Computed values

dissociation of Al(CH₃)₃* into Al(CH₃)₂* and CH₃* on the Rh(111) surface precovered with CH₃ at 7.0 nm⁻², 1.01 nm² cell by rev-vdW-DF2 (remark: this method missed its lab check on clean surfaces' barriers; the saddle has no imaginary mode on a rigid slab; the saddle is mainly another motion than the bond's breaking; it binds differently on the clean surface) → ΔEa,app (covered − clean), with gas-phase reference states 2.38 eV
the reaction MoO2F2* → MoO2F* + F* on Mo(110) precovered with 23.2 B per nm², 1.12 nm² cell by RPBE//rev-vdW-DF2 (remark: it binds differently on the clean surface) → ΔEa,app (covered − clean), with gas-phase reference states 2.67 eV
reaction Ru(chd)(CO)3* → Ru(CO)3* + chd* on Ru(0001) precovered with 7.5 NH per nm², 1.59 nm² cell, chd: 1,3-cyclohexadiene by r²SCAN+rVV10//rev-vdW-DF2 (remark: the same calculation in rev-vdW-DF2 missed its lab check on clean surfaces' barriers; only an estimate, as no saddle converged; the clean surface's value is doubtful) → ΔEa,app (covered − clean), with gas-phase reference states 1.34 eV